The (110) surface of Mn2Zn5 [C2/c] (8.6 Å film) was studied in HISS (remark: not the ground state; doubtful: it includes the strain energy of another functional's geometry), where its surface energy γ equals 1.15 J/m2.
The (010) surface of CdMg2O3 [Cc, no. 9] (film 10.1 angstroms in thickness) was studied in MACE-MPA-0 (machine-learned potential), where its surface energy γ equals 1.04 J/m2.
The (001) surface of RbMnO4 [Pnma] (7.6 Å film) was studied in PET-OMat-S (machine-learned potential), where its surface energy γ equals 0.08 J/m2.
The (110) surface of rutile MoO2 [P42/mnm, no. 136] (film 6.5 angstroms in thickness) was studied in DFT-r2SCAN, where its surface energy γ equals 1.17 J/m2.
Within DFT-PBEsol, the (100) surface of K2HOBr [P21/m, no. 11] (film 12.6 angstroms in thickness) is found to have a surface energy γ of 0.19 J/m2.
Within r2SCAN+D3(BJ)-ATM, the (010) surface of Ta2NbAsP2 [Amm2] (5.0 Å film) is found to have a surface energy γ of 2.69 J/m2.
The (0001) surface of Ni2Se3 [R-3c, no. 167] (film 5.2 angstroms in thickness) was studied in PBEsol+SOC, where its surface energy γ equals 0.61 J/m2.
Within DFT-r2SCAN, the (11-20) surface of Al4CuNi2 [R3m, no. 160] (film 4.1 angstroms in thickness) is found to have a surface energy γ of 1.53 J/m2.
Within DFT-HSE06, the (100) surface of NiPd2RuGe2 [P42/nmc, no. 137] (film 7.3 angstroms in thickness) (remark: doubtful: it includes the strain energy of another functional's geometry) is found to have a surface energy γ of 1.55 J/m2.
Within PBEsol+U, the (11-20) surface of HCoO2 [R-3m] (11.4 Å film) (remark: doubtful: it includes the strain energy of another functional's geometry) is found to have a surface energy γ of 4.96 J/m2.
The (101) surface of Ni5Sc4Ca [P4/mmm, no. 123] (film 12.4 angstroms in thickness) was studied in r2SCAN+rVV10 (remark: doubtful: it includes the strain energy of another functional's geometry), where its surface energy γ equals 1.93 J/m2.
Within DFT-r2SCAN, the (11-20) surface of WTi2SiC4 [P3m1] (4.8 Å film) is found to have a surface energy γ of 1.99 J/m2.